Computed values

Pd2SiGe5P4 (space group P1) was studied in DFT (r2SCAN), where its calculated electronic band gap equals 0.00 eV. Within MACE-MPA-0 (machine-learned potential), a neutral Co vacancy (site 4 of 4) in Mg3NbCo8 (space group P3m1) (36-atom cell, from the pure elements) is found to have a formation energy of 1.59 eV.